Formula	Symmetry	Case	Functional	Remark	Result
amorphous phase of In-Ga-Zn-O with 3:2:1 cation stoichiometry	-	O atom (bonded to 1 In and 2 Ga; 3.49 Å from the defect) at interstitial H (charge +1; as a hydroxyl; nearest metals Zn at 2.4 Å, Ga at 2.5 Å, In at 2.6 Å, In at 2.9 Å and Ga at 3.0 Å)	HSE06 on r2SCAN geometries	such values missed their lab check; a learned potential made the glass	oxygen-17 quadrupolar coupling C_Q 4.75 MHz
a-SiO2 with a surface Si-CH3 concentration of 4.1 × 10¹⁴ cm⁻²	-	etch step (*O)3Si(CH3) + HF(g) → (*O)2SiF(CH3) + *OH (HF breaking the Si-O back bond), scission of the 1.66 Å bond at the Si with starting bonds Si-O 1.61, 1.64, 1.66 Å and Si-C 1.84 Å, in-plane cell area 1.45 nm²	HSE06-D3(BJ)//r2SCAN+rVV10 with a CCSD(T) cluster correction	not checked against measurements; one patch of a glass that a learned potential made; one site of one small amorphous model	E_ads of the reactant (negative if bound) -0.37 eV
O_i in a melt-quenched a-InGaZnO4 model, dT/dt = -270 K/ps during the quench	-	q = -1, d(O–Zn) = 1.90 Å, d(O–In) = 2.18, 2.32 Å	DFT (r2SCAN)	a learned potential made the glass	Bader charge on that O atom -1.00 e
solid Nb(C2H6Se)Cl5 (C2H6Se has SMILES C[Se]C)	-	molecular crystal, space group Cmc21, 2 formula units per primitive cell	rev-vdW-DF2	this method missed its lab check on differences between like compounds; melting and decomposition are ignored; this method overstates metal-organics' vapor pressures, on average over tenfold; this functional's sublimation energies depend on the pseudopotentials	log10 of the vapor pressure in Pa at 25 °C -1.6; log10 of the vapor pressure in Pa at 50 °C -0.3; log10 of the vapor pressure in Pa at 100 °C 1.8; log10 of the vapor pressure in Pa at 150 °C 3.4; T_sub(P_vap = 1 Torr) 383 K
a-Si3N4 with an areal density of 4.3 per nm² for NH2 and 4.3 per nm² for NH	-	reaction [C5H7O2]* + Ru(dmbd)(CO)3 → [C5H7O2]Ru(dmbd)(CO)2* + CO (Ru(dmbd)(CO)3 = tricarbonyl(2,3-dimethylbutadiene)ruthenium) at a full inhibitor layer of acetylacetone (enol) (bound by Hacac + NH2* → C5H7O2* + NH3; 3.4 per nm²), less one molecule per cell,, 1.16 nm² surface unit cell, gas-phase pressure of 10 Pa	transition-state theory on rev-vdW-DF2//r2SCAN+rVV10	not checked against measurements; an unconfirmed saddle; its edge-sharing tetrahedra may be unusually reactive; one patch of a glass that a learned potential made; the slab has a lower form; with estimated vibrations	Arrhenius activation energy for reaction from the adsorbed state (250 °C) 1.85 eV; log10(k/s⁻¹) from the adsorbed state at 250 °C -3.6; lg(k_rev/s⁻¹), T = 250 °C 7.9; log10 of the reaction probability at 250 °C -16.3
Si-I	-	O_i–Al_Si complex, q = -1	DFT (r2SCAN)	such values missed their lab check; one k-point can split like atoms by about 0.3 eV; the frozen core may make Si's shifts 10 to 20% too large	initial-state ΔBE(Si 2p) vs. defect-free crystal (single atom at r = 2.4 Å from defect center) -0.35 eV; initial-state ΔBE(Si 2p) vs. defect-free crystal (single atom at r = 2.5 Å from defect center) -1.05 eV; ΔEB(Si 2p) relative to the perfect crystal (initial state, mean of 2 atoms 2.8 Å from the defect centre) -0.98 eV; ΔEB(Si 2p) relative to the perfect crystal (initial state, mean of 2 atoms 3.7 Å from the defect centre, 3rd highest value among 3 kinds of site there) -0.49 eV; Si 2p BE(defective) − BE(pristine), initial state only, single atom, 2nd highest value of 3 kinds of site at 3.7 Å from the defect centre -0.40 eV; initial-state Si 2p core-level binding energy shift relative to pristine bulk, averaged over 2 atoms at 3.7 Å from the defect center (highest value among 3 inequivalent site types at that distance) -0.29 eV
the gas-phase reaction Ru(CO)4(NCMe) → Ru(CO)4 + MeCN	-	NCMe: acetonitrile	a collision-limit estimate on CCSD(T)//PBE0-D3(BJ)	not checked against measurements	log10 k∞ (s⁻¹), upper bound, 200 °C 9.2; log10 k∞ (s⁻¹), upper bound, 300 °C 10.7; log10 k∞ (s⁻¹), upper bound, 400 °C 11.8
Mg/Ta co-substituted wurtzite AlN with cation-site fractions of 25% Mg and 12.5% Ta	-	cell relaxed to zero stress, single Al30Mg12Ta6N48 SQS, lowest-energy polarization inversion path found with no imposed uniformity, 48 f.u.	DFT (LDA)	not checked against measurements	ferroelectric switching barrier 36.0 meV per formula unit
aqueous ligand exchange reaction [SnF(OH)5]²⁻ + HF → [SnF2(OH)4]²⁻ + H2O	-	-	ωB97M-V/SMD//B3LYP-D4 with 12 explicit outer waters plus a DLPNO-CCSD(T) correction found without them	not checked against measurements, and ωB97M-V/SMD's mean absolute error on binding constants is 1.8 log units	log K at 25 °C 6.4
V_O near the interfaces of SiO2 on the two polar faces of 4H-SiC	-	0.4 Å into the amorphous SiO2 from interface 2, the C face, (000-1), of 4H-SiC against SiO2, total charge 0, reaction: Si-C + H2O → Si-OH + H-C	RPBE	one path at one site in one model; not checked against measurements	barrier for the forward reaction 0.18 eV; activation energy of the reverse reaction 3.12 eV; reaction energy, ΔE -2.94 eV
W solute atom at the [0001]-tilt Σ7 (21-30) symmetric GB in hexagonal close-packed Ru	-	area per solute atom of 0.61 nm²	DFT (r2SCAN)	not checked against measurements; the host has moments that may be an artifact	E_seg^FS (substitutional site in bulk Ru → most stable site on either fracture surface, negative = bound) -0.30 eV
W3NiB3 (tungsten nickel boride)	Cmcm	r²SCAN geometry, a < b < c setting	r2SCAN with spin–orbit coupling + Boltzmann transport with a constant mean free path	not checked against measurements	transverse orbital magnetoresistance Δρ/ρ at Bλ = 100 T nm (averaged over three axes) 1.6 %; transverse orbital magnetoresistance Δρ/ρ at Bλ = 1000 T nm (averaged over three axes) 43 %; orbital contribution to the longitudinal magnetoresistance at Bλ = 100 T nm, averaged over x, y and z 0.41 %; orbital contribution to the longitudinal magnetoresistance at Bλ = 1000 T nm, averaged over x, y and z 11 %
an O vacancy with added 2 F near the interface of amorphous HfO2 on amorphous InGa3Zn2O8	-	5.8 Å into the amorphous HfO2 from interface 1	hybrid DFT (HSE06)	one site in one model; a lower structure may be missing; not checked against measurements	energy of reaction for passivation, atoms referenced to F2 molecules, Fermi energy at midgap of a-InGa3Zn2O8 (negative = exothermic) -4.52 eV; passivation reaction energy using 2 HF as the source and giving off H2 (negative for exothermic), with EF at mid-gap of amorphous InGa3Zn2O8 1.29 eV
gaseous SiH2=NH	-	name: silanimine	ωB97X-D3(BJ)	-	shortest Si–H bond 1.474 Å; length of the longest Si–H bond 1.486 Å; Si-N internuclear distance 1.587 Å; internuclear distance of the N–H bond 1.011 Å
cubic diamond (C)	-	Mg_i defect, q = +2	DFT (PBEsol)	from a small supercell, whose images affect the defect strongly	onsite force constant Φii of the magnesium atom along any direction 57.9 eV/Å²
TS of the protolysis MoCl5(g) + (CH3)3CNH2(g) → Mo((CH3)3CNH)Cl4(g) + HCl(g)	-	on the doublet potential energy surface	ωB97X-D3(BJ)	-	incipient H–Cl bond distance 1.40 Å; BO_Mayer(H–Cl) of the forming bond 0.72
clean cobalt (0001) surface	-	reaction CoCp2 → Co(C5H5)* + C5H5* (CoCp2 = bis(cyclopentadienyl)cobalt) at a full inhibitor layer of aniline (bound by aniline → C6H6N* + ½ H2; 2.0 per nm²), less one molecule per cell,, surface cell area 1.47 nm²	rev-vdW-DF2//r2SCAN+rVV10	not checked against measurements; from a constrained structure, not a true saddle	ETS relative to the separated reactants -0.35 eV; activation barrier relative to the adsorbed state 0.68 eV; change in transition-state energy due to the inhibitor (inhibited − uninhibited, most favorable site on each) 0.51 eV
gas-phase dissociative ionization e⁻ + Mg(iPr)Cl → Mg(iPr)⁺ + Cl + 2 e⁻	-	-	PBE0-D3(BJ)//ωB97X-D3(BJ)	not checked against measurements	reaction threshold energy from thermochemistry at 0 K 11.05 eV
non-crystalline Al2O3 with 7.2 surface OH groups per square nanometer	-	reaction Mo(CO)6 → Mo(CO)5* + CO at a full inhibitor layer of (dimethylamino)trimethylsilane (bound by SiMe3(NMe2) + H* → SiC3H9* + C2H7N; 2.7 per nm²), less one molecule per cell,, 1.11 nm² surface unit cell, gas-phase pressure of 10 Pa	transition-state theory on rev-vdW-DF2//r2SCAN+rVV10	not checked against measurements; one patch of a glass that a learned potential made; the slab has a lower form; with estimated vibrations	Arrhenius activation energy for reaction from the adsorbed state (250 °C) 1.28 eV; log10(k/s⁻¹) from the adsorbed state at 250 °C -1.0; lg(k_rev/s⁻¹), T = 250 °C 4.7; log10 of the reaction probability at 250 °C -13.7
reaction Ni(tmeda)Cl2* + BH2* → Ni(tmeda)Cl* + BH2Cl* on Ni(111)	-	tmeda: tetramethylethylenediamine	optB88-vdW//rev-vdW-DF2	this method puts whole depositions too far uphill	reaction energy at infinite separation of the adsorbed species -0.73 eV
gas-phase dissociation WCpH2⁺ → WCpH⁺ + H	-	-	ωB97M-V//ωB97X-D3(BJ)	not checked against measurements	energy of dissociation at 0 K 2.55 eV
the gas-phase reaction PtMe2(PMe3)2 → PtMe(PMe3)2 + Me	-	-	PBE0-D3(BJ)	not checked against measurements	enthalpy of bond dissociation at 298 K 274.9 kJ/mol; reaction entropy at 298 K and 1 bar 192 J/(mol K)
Mo2N (molybdenum nitride)	I4_1/amd	randomly distributed H_N substitutional defects, concentration 36% on the nitrogen sublattice, 12.0 per 100 sites overall, frozen ions, orientationally averaged	PBEsol + Kubo-Greenwood	not checked against measurements; the perfect host distorts too; even the perfect host changes shape in PBEsol, so it may not keep this structure	ρ0 70.7 micro-ohm cm; specific residual resistivity of the defects ρ0/c 5.9 μΩ cm per % of sites
oxygen vacancy near the a-SiO2/a-InGaZnO4 interface (model 2)	-	5.4 Å into the amorphous SiO2 from interface 1, total charge 0, reaction: Si-Si + H2 → Si-H + H-Si	RPBE + transition-state theory with a kT/h prefactor	one path at one site in one model; may include a change elsewhere in the stack; not checked against measurements	log₁₀ of the forward reaction rate (s⁻¹) including zero-point energy at 125 °C -11.8; log₁₀ of the forward reaction rate (s⁻¹) including zero-point energy at 400 °C -1.5; zero-point-corrected log10 of the reverse reaction rate in s⁻¹ at 125 °C -15.4; zero-point-corrected log10 of the reverse reaction rate in s⁻¹ at 400 °C -3.6